{"formula": "Ba2V3O9 (barium vanadium oxide)", "sg": "P21", "case": "(100) facet, outermost layer O (out of 3 O), subsurface 2 O (out of 3 O) and V, from the bulk band edges", "xc": "r²SCAN", "E_vac − E_VBM [eV]": 6.44}
{"formula": "In4GeSb2Te", "sg": "I-42m", "case": "(110) surface, ending in half a plane of Sb over In, from the bulk band edges", "xc": "HSE", "E_vac − E_VBM [eV]": 5.29}
{"formula": "Cu2MgSiSe2S2(001)", "sg": "Fmm2", "case": "outermost layer half a layer of Cu, subsurface 2 Se, from the bulk band edges", "xc": "HSE", "E_vac − E_VBM [eV]": 5.49}
{"formula": "wurtzite-derived Mg2SbN3(010)", "case": "outermost layer Mg2SbN3, subsurface Mg2SbN3, from the bulk band edges", "xc": "HSE", "E_vac − E_VBM [eV]": 5.86}